Compound, Space group, System, measured, Functional, Remark, Result
WVSi4C6, #156, -, -, PBEsol, -, mean atomic volume 11 Å³ per atom
BaYMn4P4, #123, under an applied pressure of 3 GPa, -, r2SCAN+rVV10, -, net spin moment 0.8 Bohr magnetons per atom
Cd3MnS3Se, #123, -, -, r²SCAN, not the ground state, net spin moment 0.6 Bohr magnetons per atom
Be2Mg3SSe4, I-4m2, -, -, PBEsol, -, elastic modulus C33 96.83 GPa; elastic modulus C44 21.70 GPa; ν_VRH 0.337; longitudinal wave velocity of the polycrystalline aggregate 5.142 km/s; polycrystalline transverse sound velocity 2.547 km/s; ΘD (elastic) 306.5 K
BaAu2SiS3Se, #1, "ordered, space group P1, 40% unlike pairs", -, HSE06, -, E_f -0.9 eV/atom
La2Ni4InSi3, P-4m2, -, -, r²SCAN, -, reflectivity at 589 nm 48.65 %; refractive index at 589 nm 2.552; optical extinction coefficient at a wavelength of 589 nm 2.695; refractive index at 193 nm 1.712; optical extinction coefficient at a wavelength of 193 nm 1.925
bixbyite indium oxide, #206, -, "density 7.179 g/cm³ (D5_3), a = 10.14 Å (cubic)", r²SCAN, -, ρ 6.995 g/cm^3; ⟨dNN⟩ 2.144 Å; unit-cell edge length a 10.18 Å; average In-site bond length (6 nearest neighbors) 2.193 Å
Nb9Ir, C2/m, -, -, PBEsol+DMFT, -, largest long-lived d-shell local moment in the paramagnetic state 0.100 μB; maximum instantaneous local moment of a d shell 1.729 μB; m*/m_band 1.097
CuCo2Ni, #119, -, -, PET-OMat-S (machine-learned potential), -, elastic modulus C44 121.3 GPa; ν_VRH 0.314; longitudinal wave velocity of the polycrystalline aggregate 5.653 km/s; polycrystalline transverse sound velocity 2.944 km/s; ΘD (elastic) 440.5 K
MgZr3As, #221, -, -, PBEsol, -, average DOS within approximately ±0.2 eV of the Fermi level 0.746 states/eV per atom; shear modulus (VRH average) 40.95 GPa; Hill Young's modulus EH 107.0 GPa; elastic modulus C11 233.7 GPa; elastic modulus C12 21.47 GPa; elastic modulus C44 18.88 GPa
C4H5IN2O, #2, under an applied pressure of 2 GPa, -, HSE06+D3(BJ), -, computed minimum direct band gap 4.700 eV; hole eff. mass (directional harmonic avg.) 2.275 m₀
FeCo2Pb, #225, -, -, HSE06, -, computed band gap Eg 0.0 eV
C3H3BrN2O3, #11, -, -, HISS, -, computed minimum direct band gap 4.694 eV
Sb6AlN3As4, #160, -, -, rMS-RPBEl, doubtful: it includes the strain energy of another functional's geometry, E_f 0.4 eV/atom
HfNi4Au, F-43m, -, -, PBEsol, -, computed band gap Eg 0.0 eV
BaLuAgS2Te, #63, -, -, r²SCAN, -, ρ 6.062 g/cm^3; ⟨dNN⟩ 2.715 Å; unit-cell edge length a 4.134 Å; b lattice parameter 14.75 Å; cell parameter along the c axis 11.00 Å; average Ag-site bond length (4 nearest neighbors) 2.620 Å